Computed values

Ge₄MoV (P2₁/m), -1% axial strain in the [100] direction
functional: PBE
cell volume per atom: 16 Å³/atom

cupric selenide (P4/nmm)
functional: r2SCAN+rVV10
DOS within ~0.2 eV of E_F: 0.684 states/eV per atom
⟨v_F⟩: 4.644 10⁵ m/s

Bi₂Cr₂K₂O₇ (C2/m)
functional: PBE+U
formation energy: -1.8 eV per atom

Re₂SeTe₇W₂ (P3m1)
functional: rev-vdW-DF2
theoretical band gap E_g: 0.0 eV

FeMnNi (Fmm2), -1% axial strain in the [100] direction
functional: PBE
DOS within ~0.4 eV of E_F: 1.315 states/eV per atom
maximum site-projected spin moment: 2.020 μB
elastic strain energy: 0.530 meV/atom
uniaxial stress σ (positive in tension): -1.572 GPa

GeSSe, sheet, +1% biaxial strain in its plane
functional: PBE+D3(BJ)
remark: without LO-TO splitting
highest-frequency Γ mode without LO–TO splitting: 363 cm-1

MgO₂Sn (Imma), (001)-plane biaxial strain: +2%
functional: rev-vdW-DF2
lattice constant a: 5.631 Å
b-axis lattice constant: 5.686 Å
lattice parameter c: 8.579 Å
mass density: 4.232 g/cc
average nearest-neighbor distance: 2.081 Å
minimum first-shell coordination distance d_min of O: 2.024 Å

C₄Hf₂MoTi (C2/m), -1% axial strain in the [010] direction
functional: PBEsol
cell volume per atom: 11 Å³/atom

C₃Si₂W (P3m1)
functional: PBEsol
cell volume per atom: 11 Å³/atom

Pb2ZrTiO6 (P4/mmm)
functional: RPBE
hole eff. mass (directional harmonic avg.): 1.740 m0

In₂S₃Sb₂Te₃, 2D slab
functional: PBEsol
EA: 4.8 eV

hcp Re (P63/mmc), +1.5% biaxial strain in the (0001) plane
functional: EAM (force field)
elastic strain energy: 15.10 meV/atom
avg. in-plane stress (+ = tension): 10.78 GPa

Na3Sb (Pmm2), +0.8% uniaxial strain along [010]
functional: r2SCAN
lattice constant a: 3.446 Å
b-axis lattice constant: 5.455 Å
lattice parameter c: 6.049 Å
mass density: 2.785 g/cc
average nearest-neighbor distance: 3.263 Å
minimum first-shell coordination distance d_min of Na: 3.222 Å
expt.: unstrained Na3Sb (hexagonal, P63/mmc): density 2.67 g/cm³ (calculated from crystal structure)

As₂PbRh (R3m), P = 4 GPa
functional: r2SCAN
DOS within ~0.2 eV of E_F: 0.531 states/eV per atom
⟨v_F⟩: 6.217 10⁵ m/s

MnInAl (Fmmm), -2.4% biaxial strain in the (010) plane
functional: PBEsol
cell volume per atom: 17 Å³/atom

TlGaSeTe (P3m1), -1.2% biaxial strain in the (0001) plane
functional: PBE+D3(BJ)
elastic strain energy: 1.538 meV/atom
avg. in-plane stress (+ = tension): -0.637 GPa

Pt₂SSe₃, 2D slab, biaxially strained in plane by +1%
functional: GFN1-xTB (tight binding)
theoretical E_g^dir: 1.217 eV

copper iron diselenide (R3̄m), initially C2/m
functional: PW91
magnetic moment per atom: 0.6 μB per atom

K2Ca2AsSb (P4mm)
functional: PBE
average electron effective mass: 0.23 m0

TiAlN2 (R3m)
functional: PBE
remark: without LO-TO splitting
highest-frequency Γ mode without LO–TO splitting: 649 cm-1

Fe2Rh3In (P-3m1), +1% biaxial strain in the (11-20) plane
functional: PBEsol
magnetic moment per atom: 1.4 μB per atom

HfS₈Ti₂Zr (Pm)
functional: PBEsol
remark: doubtful
hole eff. mass (directional harmonic avg.): 0.445 m0

Au2Pb (Fd-3m), +1.2% biaxial strain in the (110) plane
functional: SevenNet-0 (machine-learned potential)
elastic strain energy: 1.200 meV/atom
avg. in-plane stress (+ = tension): 0.732 GPa

CNTi₂ (P6̄m2)
functional: LDA
DOS within ~0.2 eV of E_F: 0.355 states/eV per atom

Ge₃NbSi₃W₂ (I4mm)
functional: PET-OMat-S (machine-learned potential)
stiffness matrix element C44: 141.9 GPa
polycrystalline Poisson's ratio ν (Hill average): 0.198
polycrystalline P-wave velocity: 6.066 km/s
S-wave velocity of the polycrystalline material: 3.724 km/s
elastic-constant Debye temperature T_D: 497.4 K

manganese monotelluride (P6₃/mmc), P = 4 GPa
functional: PBEsol
⟨v_F⟩: 2.794 10⁵ m/s
maximum site-projected spin moment: 3.325 μB
expt.: MnTe (NiAs type, P63/mmc) at ambient pressure: ordered moment 5 μB (for Mn)

ZnSiO3 (C2/m)
functional: rigid-ion Morse (force field)
Hill-averaged shear modulus G_H: 84.27 GPa
VRH Young's modulus: 219.7 GPa

Co₃Fe₂Ni₂ (I4mm), +3.6% axial strain in the [110] direction
functional: PET-OMat-S (machine-learned potential)
elastic strain energy: 3.390 meV/atom
uniaxial stress σ (positive in tension): 2.946 GPa

Si₈TaW₃ (C2/m), +1% axial strain in the [100] direction
functional: LDA
DOS within ~0.4 eV of E_F: 0.214 states/eV per atom

L12 AuCu₃ (Pm3̄m), in the unit cell of PdCu₃
functional: PBE
polycrystalline Poisson's ratio ν (Hill average): 0.357
polycrystalline P-wave velocity: 4.532 km/s
S-wave velocity of the polycrystalline material: 2.139 km/s
elastic-constant Debye temperature T_D: 305.6 K
expt.: unstrained AuCu3 (Pm-3m): Debye temperature 285 K (calorimetric, low-temperature limit)

Sr4ReCrO8 (P4/mmm)
functional: PBE+U
maximum site-projected spin moment: 2.710 μB

Ac₂SnZn (Fm3̄m), +1% (001) biaxial strain, out-of-plane dimension fixed
functional: r2SCAN
average nearest-neighbor distance: 3.502 Å
minimum first-shell coordination distance d_min of Sn: 3.502 Å
longest Sn bond length in the first coordination shell: 3.502 Å